DFT results

Crystal; Symmetry; Functional; Result
Sc2Zn16Ga; R3m; r2SCAN meta-GGA; "unscreened Drude plasma energy 4.20 eV; minimum principal-axis bare plasma energy ħω_p,min 4.03 eV; energy of the lowest plasmon mode 12.85 eV; absorptance averaged over the solar spectrum in the opaque limit 36 %; daylight transmittance of a 10 nm film 13 %; width of the hyperbolic frequency range 0.00 eV"
ZrMnSi; P-62m; r2SCAN meta-GGA; "unscreened Drude plasma energy 2.14 eV; minimum principal-axis bare plasma energy ħω_p,min 1.61 eV; energy of the lowest plasmon mode 17.89 eV; absorptance averaged over the solar spectrum in the opaque limit 47 %; daylight transmittance of a 10 nm film 24 %; width of the hyperbolic frequency range 0.00 eV"
Cs2PaI2Cl4; I4/mmm; r2SCAN+rVV10; "normalized first moment of the occupied I 5p projected density of states about the VBM -2.75 eV; electron occupation of the 3p subshell per chlorine atom 5.4; normalized first moment of the occupied Cl 3p projected density of states about the VBM -4.16 eV"
InTa3O9; P21/m; r2SCAN meta-GGA; electron effective mass m* 1.00 m_0
Zr6PdAl; I4/mmm; r2SCAN meta-GGA; "Bader partial charge averaged over Zr sites 0.39 e; Bader partial charge averaged over Pd sites -1.60 e; Bader partial charge averaged over Al sites -0.76 e"
SrInSn; P-6m2; r2SCAN meta-GGA; "ħω_p 4.48 eV; rms electron group velocity at EF 8.01 ×10⁵ m/s; ρ0 × λ 20.4 ×10⁻¹⁶ Ω m²; minimum plasma frequency 3.07 eV; maximum plasma frequency 5.04 eV; ρλ product along the best axis 16.6 ×10⁻¹⁶ Ω m²"
KLiAl2Cl8; R-3; r2SCAN+rVV10; "dNN(Al–Cl) 2.14 Å; dNN(Li–Cl) 2.59 Å; dNN(K–Cl) 3.55 Å"
Ba8Sb3AsI4; R-3m; r2SCAN+rVV10; "Bader partial charge averaged over Ba sites 1.35 e; Bader partial charge averaged over Sb sites -1.84 e; Bader partial charge averaged over As sites -1.90 e; Bader partial charge averaged over I sites -0.84 e"